DFT results

crystal	space group	method	result
Rh4Co3	No. 139	r²SCAN	unscreened intraband plasma energy 6.48 eV; smallest principal value of unscreened ħω_p 5.22 eV; lowest plasmon energy ħω_pl 22.80 eV; negative of the ratio of the real to the imaginary part of the permittivity at 633 nm 0.56; opaque-surface solar absorptance α_sol 26 %; fraction of daylight transmitted by a 10-nm-thick film 16 %
BiAu2Mg3	No. 123	r²SCAN	unscreened intraband plasma energy 7.74 eV; smallest principal value of unscreened ħω_p 6.28 eV; lowest plasmon energy ħω_pl 10.74 eV; negative of the ratio of the real to the imaginary part of the permittivity at 633 nm 1.6; opaque-surface solar absorptance α_sol 17 %; fraction of daylight transmitted by a 10-nm-thick film 24 %
Cu5Ni2La4	No. 10	r²SCAN	unscreened intraband plasma energy 3.30 eV; smallest principal value of unscreened ħω_p 3.03 eV; lowest plasmon energy ħω_pl 9.71 eV; negative of the ratio of the real to the imaginary part of the permittivity at 633 nm 0.26; opaque-surface solar absorptance α_sol 39 %; fraction of daylight transmitted by a 10-nm-thick film 27 %
SrHgAl	Imm2	r²SCAN	unscreened intraband plasma energy 3.55 eV; smallest principal value of unscreened ħω_p 3.26 eV; lowest plasmon energy ħω_pl 9.99 eV; opaque-surface solar absorptance α_sol 44 %; fraction of daylight transmitted by a 10-nm-thick film 24 %; hyperbolic window width 0.00 eV
Ga5IrSc	No. 123	r²SCAN	unscreened intraband plasma energy 5.04 eV; smallest principal value of unscreened ħω_p 4.30 eV; lowest plasmon energy ħω_pl 15.12 eV; opaque-surface solar absorptance α_sol 41 %; fraction of daylight transmitted by a 10-nm-thick film 22 %; hyperbolic window width 0.00 eV
Nb4TaHf	No. 12	r²SCAN	unscreened intraband plasma energy 6.25 eV; smallest principal value of unscreened ħω_p 5.10 eV; lowest plasmon energy ħω_pl 13.11 eV; negative of the ratio of the real to the imaginary part of the permittivity at 633 nm 0.44; opaque-surface solar absorptance α_sol 32 %; fraction of daylight transmitted by a 10-nm-thick film 30 %
RuThSi3	No. 107	r²SCAN	unscreened intraband plasma energy 3.74 eV; smallest principal value of unscreened ħω_p 3.56 eV; lowest plasmon energy ħω_pl 17.18 eV; opaque-surface solar absorptance α_sol 46 %; fraction of daylight transmitted by a 10-nm-thick film 19 %; hyperbolic window width 0.00 eV
InWNb6	No. 200	r²SCAN	unscreened intraband plasma energy 3.25 eV; lowest plasmon energy ħω_pl 20.34 eV; negative of the ratio of the real to the imaginary part of the permittivity at 633 nm 0.20; opaque-surface solar absorptance α_sol 33 %; fraction of daylight transmitted by a 10-nm-thick film 16 %; average interband contribution to Im(ε) in the 800–2500 nm range 73
Pt4Pd3Sb	No. 139	r²SCAN	unscreened intraband plasma energy 3.19 eV; smallest principal value of unscreened ħω_p 2.94 eV; lowest plasmon energy ħω_pl 23.16 eV; negative of the ratio of the real to the imaginary part of the permittivity at 633 nm 0.49; opaque-surface solar absorptance α_sol 31 %; fraction of daylight transmitted by a 10-nm-thick film 20 %
PtMo2WN	No. 123	r²SCAN	unscreened intraband plasma energy 5.70 eV; smallest principal value of unscreened ħω_p 5.52 eV; lowest plasmon energy ħω_pl 12.07 eV; negative of the ratio of the real to the imaginary part of the permittivity at 633 nm 0.14; opaque-surface solar absorptance α_sol 33 %; fraction of daylight transmitted by a 10-nm-thick film 19 %
PdCuAu2	P4/mmm	r²SCAN	unscreened intraband plasma energy 7.01 eV; smallest principal value of unscreened ħω_p 6.57 eV; negative of the ratio of the real to the imaginary part of the permittivity at 633 nm 0.48; opaque-surface solar absorptance α_sol 34 %; fraction of daylight transmitted by a 10-nm-thick film 30 %; hyperbolic window width 0.00 eV
ZnGa	C2/m	r²SCAN	unscreened intraband plasma energy 9.04 eV; smallest principal value of unscreened ħω_p 8.25 eV; lowest plasmon energy ħω_pl 13.44 eV; negative of the ratio of the real to the imaginary part of the permittivity at 633 nm 0.74; opaque-surface solar absorptance α_sol 17 %; fraction of daylight transmitted by a 10-nm-thick film 8 %
Ga16Co3La4	No. 123	r²SCAN	unscreened intraband plasma energy 2.46 eV; smallest principal value of unscreened ħω_p 1.46 eV; lowest plasmon energy ħω_pl 14.15 eV; opaque-surface solar absorptance α_sol 39 %; fraction of daylight transmitted by a 10-nm-thick film 14 %; hyperbolic window width 0.00 eV
RuLa3Sr	No. 65	r²SCAN	unscreened intraband plasma energy 2.32 eV; smallest principal value of unscreened ħω_p 2.17 eV; lowest plasmon energy ħω_pl 9.52 eV; negative of the ratio of the real to the imaginary part of the permittivity at 633 nm 0.07; opaque-surface solar absorptance α_sol 43 %; fraction of daylight transmitted by a 10-nm-thick film 28 %
ZnPd3La2	No. 69	r²SCAN	unscreened intraband plasma energy 3.53 eV; smallest principal value of unscreened ħω_p 3.04 eV; lowest plasmon energy ħω_pl 10.34 eV; opaque-surface solar absorptance α_sol 45 %; fraction of daylight transmitted by a 10-nm-thick film 32 %; hyperbolic window width 0.00 eV
MgIn6Sn	P4/mmm	r²SCAN	unscreened intraband plasma energy 8.51 eV; smallest principal value of unscreened ħω_p 8.45 eV; lowest plasmon energy ħω_pl 11.44 eV; negative of the ratio of the real to the imaginary part of the permittivity at 633 nm 2.4; opaque-surface solar absorptance α_sol 10 %; fraction of daylight transmitted by a 10-nm-thick film 13 %
Ga3Pd2RhMg3	No. 189	r²SCAN	unscreened intraband plasma energy 5.16 eV; smallest principal value of unscreened ħω_p 4.69 eV; lowest plasmon energy ħω_pl 14.65 eV; negative of the ratio of the real to the imaginary part of the permittivity at 633 nm 0.72; opaque-surface solar absorptance α_sol 32 %; fraction of daylight transmitted by a 10-nm-thick film 31 %
CaNi	P63/mmc	r²SCAN+rVV10	unscreened intraband plasma energy 3.72 eV; smallest principal value of unscreened ħω_p 3.55 eV; lowest plasmon energy ħω_pl 8.73 eV; negative of the ratio of the real to the imaginary part of the permittivity at 633 nm 0.09; opaque-surface solar absorptance α_sol 45 %; fraction of daylight transmitted by a 10-nm-thick film 37 %
In2HgY	No. 123	r²SCAN	unscreened intraband plasma energy 5.61 eV; lowest plasmon energy ħω_pl 11.92 eV; negative of the ratio of the real to the imaginary part of the permittivity at 633 nm 0.81; opaque-surface solar absorptance α_sol 28 %; fraction of daylight transmitted by a 10-nm-thick film 19 %; hyperbolic window width 0.00 eV
BiSnPd2Sr	No. 129	r²SCAN	unscreened intraband plasma energy 4.91 eV; smallest principal value of unscreened ħω_p 4.09 eV; lowest plasmon energy ħω_pl 11.20 eV; negative of the ratio of the real to the imaginary part of the permittivity at 633 nm 1.0; opaque-surface solar absorptance α_sol 38 %; fraction of daylight transmitted by a 10-nm-thick film 52 %
In4Rh5Mn	No. 123	r²SCAN	unscreened intraband plasma energy 4.01 eV; smallest principal value of unscreened ħω_p 3.53 eV; lowest plasmon energy ħω_pl 12.71 eV; negative of the ratio of the real to the imaginary part of the permittivity at 633 nm 0.09; opaque-surface solar absorptance α_sol 45 %; fraction of daylight transmitted by a 10-nm-thick film 29 %
Fe3Ti2Si	No. 194	r²SCAN	unscreened intraband plasma energy 2.72 eV; smallest principal value of unscreened ħω_p 2.17 eV; lowest plasmon energy ħω_pl 19.08 eV; opaque-surface solar absorptance α_sol 39 %; fraction of daylight transmitted by a 10-nm-thick film 17 %; hyperbolic window width 0.00 eV
CoCrV4	No. 123	r²SCAN	unscreened intraband plasma energy 4.58 eV; smallest principal value of unscreened ħω_p 3.59 eV; lowest plasmon energy ħω_pl 12.69 eV; opaque-surface solar absorptance α_sol 38 %; fraction of daylight transmitted by a 10-nm-thick film 15 %; hyperbolic window width 0.00 eV
Zr4Cu2S	C2/m	r²SCAN	unscreened intraband plasma energy 2.90 eV; smallest principal value of unscreened ħω_p 2.37 eV; lowest plasmon energy ħω_pl 16.27 eV; negative of the ratio of the real to the imaginary part of the permittivity at 633 nm 0.14; opaque-surface solar absorptance α_sol 45 %; fraction of daylight transmitted by a 10-nm-thick film 30 %